| compound | symmetry | theory | remark | magnetization M [μB per atom] |
|---|---|---|---|---|
| α-Sr2VO4 | I4/mmm | HSE06 hybrid DFT | - | 0.0 |
| ordered CsGe0.25Si0.75 | P-43n | r2SCAN meta-GGA | - | 0.0 |
| CeCoB4 | Cmmm | r2SCAN meta-GGA | - | 0.0 |
| LiBe4H5(BH4)4 | P4/nmm | r2SCAN meta-GGA | - | 0.0 |
| Y6B | R-3 | r2SCAN meta-GGA | - | 0.0 |
| NiScAlS4 | P4122 | r²SCAN+rVV10 | - | 0.0 |
| AuV3O6 | P2/m | r²SCAN+U | the magnetic order is undecided | 0.0 |
| SrCaCrTiO6 | P42/n | r²SCAN+U | - | 0.2 |
| SrIr2O5 | Cmcm | r2SCAN meta-GGA | - | 0.0 |
| K2HgSn | Cmcm | r²SCAN+rVV10 | - | 0.0 |
| Zn2HfO4 | Fd-3m | r2SCAN meta-GGA | - | 0.0 |
| MgHf2Ta2C2 | I4/mmm | r2SCAN meta-GGA | - | 0.0 |